diamond (C), Y_{C}, charge +2, spin 3/2, about C3v symmetry, nucleus: C with 4 C at 1.52 to 1.55 Å, 2.17 Å from the atom with the most spin, mean of 6 alike by PBEsol on HSE06 geometries (remark: the ground state is unsure) → isotropic ¹³C hyperfine coupling constant 8.61 MHz, b(¹³C) (where A∥ = a + 2b) 1.69 MHz, integrated spin magnetization in the atom's Voronoi volume 0.040 electrons
3C-SiC [F-43m], Co on Si's site, 3C polytype, charge -2, spin 3/2, about Td symmetry, nucleus: C with 4 Si at 1.87 to 1.90 Å, 3.61 Å from the atom with the most spin, mean of 12 alike by HSE06 hybrid DFT → isotropic ¹³C hyperfine coupling constant -0.21 MHz, b(¹³C) (where A∥ = a + 2b) 0.34 MHz, integrated spin magnetization in the atom's Voronoi volume 0.003 electrons, p-orbital spin population in the atom's PAW sphere 0.001 electrons